DFT results

CsHgNO3Cl2 (P63/mmc), +0.5% biaxial strain in the (10-10) plane / r²SCAN / elastic strain energy: -0.037 meV atom⁻¹ / mean biaxial stress (tension positive): 0.120 GPa
TiCuB (P-3m1, no. 164), +3% biaxial strain parallel to (0001), zero out-of-plane strain / PET-MAD-S 1.6 (machine-learned potential) / elastic strain energy: 21.34 meV atom⁻¹ / mean biaxial stress (tension positive): 9.307 GPa
BaLaPd2P2 (P-3m1, no. 164), (0001)-plane biaxial strain: -1.2% / SevenNet-l3i5 (machine-learned potential) / elastic strain energy: 2.979 meV atom⁻¹ / mean biaxial stress (tension positive): -1.771 GPa
Pb2ZrSnO6 (Pmm2, no. 25), (001)-plane biaxial strain: +1% / r²SCAN / elastic strain energy: 2.490 meV atom⁻¹ / mean biaxial stress (tension positive): 2.773 GPa
AgC2N3 (Cmcm, no. 63), uniaxially strained by -1% along [001] / PBEsol / elastic strain energy: 0.238 meV atom⁻¹ / stress along the uniaxial loading direction (positive for tension): -0.533 GPa
Ba2PtNi3 (R-3m, no. 166), [0001] axis strained by +2%, remaining dimensions unchanged / PET-OMat-S (machine-learned potential) / elastic strain energy: 2.899 meV atom⁻¹ / stress along the uniaxial loading direction (positive for tension): 2.319 GPa
wurtzite-derived Zn2PN3, (001)-plane biaxial strain: +2% / PBEsol / elastic strain energy: 8.945 meV atom⁻¹ / mean biaxial stress (tension positive): 7.264 GPa
karrooite (MgTi2O5) (Cmcm, no. 63), (010)-plane biaxial strain: -0.8% / PET-OMAD-S (machine-learned potential) / elastic strain energy: 1.244 meV atom⁻¹ / mean biaxial stress (tension positive): -2.250 GPa
beta-Li3TaO4 (C2/c, no. 15), uniaxially strained by -2% along [100] / PBEsol / elastic strain energy: 1.270 meV atom⁻¹ / stress along the uniaxial loading direction (positive for tension): -1.976 GPa
A15 Nb3Sn (Pm-3n), -3% biaxial strain in the (110) plane, other dimensions held / PBEsol / elastic strain energy: 40.79 meV atom⁻¹ / mean biaxial stress (tension positive): -13.50 GPa
SnAs4Se7 (P-3m1, no. 164), uniaxially strained by +2.4% along [11-20] / rev-vdW-DF2 / elastic strain energy: 3.117 meV atom⁻¹ / stress along the uniaxial loading direction (positive for tension): 1.775 GPa
CaAl2Te4 (I422), +1% biaxial strain in the (110) plane / PET-OMAD-S (machine-learned potential) / elastic strain energy: 1.332 meV atom⁻¹ / mean biaxial stress (tension positive): 0.686 GPa
L12 VCo3, (001)-plane biaxial strain: +1.6% / MEAM (force field) / elastic strain energy: 4.162 meV atom⁻¹ / mean biaxial stress (tension positive): 3.660 GPa
γ-TeO2 (P212121), +4.5% shear strain between [010] and [100] / PBEsol / elastic strain energy: 2.743 meV atom⁻¹ / stress in shear: 1.290 GPa
MnSn2 (I4/mcm, no. 140), uniaxially strained by +1.6% along [001] / SevenNet-l3i5 (machine-learned potential) / elastic strain energy: 1.624 meV atom⁻¹ / stress along the uniaxial loading direction (positive for tension): 1.561 GPa
LiHTe (Pmc21, no. 26), (100)-plane biaxial strain: +1.5% / MACE-MPA-0 (machine-learned potential) / elastic strain energy: 0.615 meV atom⁻¹ / mean biaxial stress (tension positive): 0.264 GPa